With M11-L, we obtain for BaHfS3 (space group C2/m) a hole mass (harmonic mean over directions) of 0.639 m_e.

With r2SCAN+D3(BJ), we obtain for Zn6TiO8 (space group Fm-3m) a hole mass (harmonic mean over directions) of 0.864 m_e.

Calculations on Sr₆SbAs₂Br₃ (space group C2/m, monoclinic) with r²SCAN yield a hole mass (harmonic mean over directions) of 0.668 m_e, a highest zone-centre vibration of the computed cell of 163.8 cm⁻¹ and an energy of mixing from Sr2SbBr and Sr2AsBr in the R-3m structure of 4.236 meV/atom.

With r²SCAN, we obtain for SrBa₂O₃ (space group Immm, orthorhombic) (remark: doubtful) a hole mass (harmonic mean over directions) of 0.974 m_e.

Calculations on TaZrYO₆ (space group P4₂nm, tetragonal) with r2SCAN+rVV10 yield a hole mass (harmonic mean over directions) of 2.255 m_e.

Calculations on SnCoCl₆ (space group R-3, rhombohedral) with SCAN+rVV10 yield a hole mass (harmonic mean over directions) of 3.307 m_e and a largest spin moment on one atom of 2.586 μB.

With PBEsol, we obtain for SnLi₂K₂Te₄ (space group Fmm2, orthorhombic) a hole mass (harmonic mean over directions) of 0.626 m_e, a shear modulus (Hill average) of 10.79 GPa, a Young's modulus (Hill average) of 27.05 GPa, a Poisson's ratio (Hill average) of 0.253 and a longitudinal speed of sound in a polycrystal of 2.743 km/s.

With r2SCAN+D3(BJ)-ATM, we obtain for SnCd₂SiAs₄ (space group I-4, tetragonal) a hole mass (harmonic mean over directions) of 0.124 m_e.

Calculations on InCa₃AsO₃ (space group P6₃/mmc, hexagonal) with r²SCAN yield a hole mass (harmonic mean over directions) of 0.549 m_e.

With rMGGAC, we obtain for La₂SrS₂F₄ (space group I4/mmm, tetragonal) a hole mass (harmonic mean over directions) of 0.702 m_e.

With LAK, we obtain for ScGaAl2N4 (space group Pmm2) (remark: doubtful) a hole mass (harmonic mean over directions) of 2.242 m_e.

With r²SCAN, we obtain for TiCu₂Te₃ (space group Imm2, orthorhombic) a hole mass (harmonic mean over directions) of 0.499 m_e.

Calculations on KZrNO5 (space group C2/c) with PBEsol (remark: doubtful) yield a hole mass (harmonic mean over directions) of 2.134 m_e.

Calculations on RhFeF₆ (space group R-3, rhombohedral) with r²SCAN (remark: doubtful) yield a hole mass (harmonic mean over directions) of 4.430 m_e.

With AM05, we obtain for CdMgSSe (space group P3m1, trigonal) (1.5 GPa) a hole mass (harmonic mean over directions) of 0.453 m_e.

With PBEsol, we obtain for AgYSSe (space group P2₁, monoclinic) a hole mass (harmonic mean over directions) of 0.487 m_e, a shear modulus (Hill average) of 30.53 GPa, a Young's modulus (Hill average) of 79.10 GPa, a Poisson's ratio (Hill average) of 0.295 and a longitudinal speed of sound in a polycrystal of 4.276 km/s.

Calculations on Li₂NaSb (space group R3m, rhombohedral) with TASK (remark: doubtful) yield a hole mass (harmonic mean over directions) of 0.432 m_e.

With GAM, we obtain for HfCl₂IBr (space group Pc, monoclinic) (remark: doubtful) a hole mass (harmonic mean over directions) of 2.433 m_e.

With LDA, we obtain for Al₂Ag₂SSe₃ (space group C2, monoclinic) (remark: doubtful) a hole mass (harmonic mean over directions) of 0.399 m_e.

Calculations on Sn₄Sr₂Te₅S (space group C2/m, monoclinic) with r²SCAN yield a hole mass (harmonic mean over directions) of 0.114 m_e and a highest zone-centre vibration of the computed cell of 222.7 cm⁻¹.

Calculations on PbNa₂GeTeSe₃ (space group Cm, monoclinic) with r²SCAN yield a hole mass (harmonic mean over directions) of 0.728 m_e, a highest zone-centre vibration of the computed cell of 273.8 cm⁻¹ and an energy of mixing from Na2PbGeSe4 and Na2PbGeTe4 in the Cm structure of -0.184 meV/atom.

Calculations on CsH₂P (space group Cm, monoclinic) with LDA yield a hole mass (harmonic mean over directions) of 0.521 m_e, a shear modulus (Hill average) of 11.57 GPa, a Young's modulus (Hill average) of 28.66 GPa, a Poisson's ratio (Hill average) of 0.239 and a longitudinal speed of sound in a polycrystal of 3.105 km/s.

With LDA, we obtain for Cd₅S₂Se₂Te (space group Imm2, orthorhombic) a hole mass (harmonic mean over directions) of 0.131 m_e.

Calculations on Zn₃BeS₂Se₂ (space group Amm2, orthorhombic) with r2SCAN+rVV10 yield a hole mass (harmonic mean over directions) of 0.398 m_e.

Calculations on IrLaH₆ (space group R-3m, rhombohedral) with LDA+SOC yield a hole mass (harmonic mean over directions) of 0.429 m_e.

Calculations on AlInSe₃ (space group C2/m, monoclinic) with mTASK yield a hole mass (harmonic mean over directions) of 1.456 m_e.

With vdW-DF3-opt1, we obtain for NbK₂SbO₆ (space group Fm-3m, cubic) (remark: doubtful) a hole mass (harmonic mean over directions) of 1.344 m_e.

Calculations on ScBi3Se4Te2 (space group Cm) with rVV10 yield a hole mass (harmonic mean over directions) of 0.437 m_e.

Calculations on SnGe₅Se₅Te (space group P3m1, trigonal) with PBEsol (remark: doubtful: the gap is so narrow that the bands may be inverted) yield a hole mass (harmonic mean over directions) of 0.187 m_e.

With r2SCAN+D3(BJ)-ATM, we obtain for ordered Mg₀.₄Zn₀.₆O (space group Imm2, orthorhombic) a hole mass (harmonic mean over directions) of 1.239 m_e.

With LDA, we obtain for Cd₃Zn₃SeTe₅ (space group P3m1, trigonal) (remark: doubtful: the gap is so narrow that the bands may be inverted) a hole mass (harmonic mean over directions) of 0.154 m_e.

Calculations on calcium orthogermanate (space group Pbam, orthorhombic) with mBJ yield a hole mass (harmonic mean over directions) of 2.529 m_e.